First-principles data

baddeleyite-type hafnium oxide, La on the Hf site next to W on the Hf site, charge -2, spin 3/2, about C1 symmetry, nucleus: Hf with 7 O at 2.01 to 2.25 Å, 3.87 Å from the atom with the most spin by HSE06 -> ∫(ρ↑ − ρ↓) dV over the atom's Voronoi cell 0.027 electrons, N$_{s}$↑ − N$_{s}$↓ in the atom's PAW sphere 0.001 electrons, l = 1 component of the spin population in the atom's PAW sphere 0.001 electrons, atomic d spin population ρ$_{d}$ (PAW sphere) 0.027 electrons
4H-silicon carbide, Ca on the Si site, 4H polytype, charge -1, spin 1/2, on the quasi-cubic site of Si, about Cs symmetry, nucleus: C with 3 Si at 1.80 to 1.81 Å and 1 Ca at 2.23 Å, 3.76 Å from the atom with the most spin, mean of 2 alike by r2SCAN on HSE06 geometries -> ∫(ρ↑ − ρ↓) dV over the atom's Voronoi cell 0.047 electrons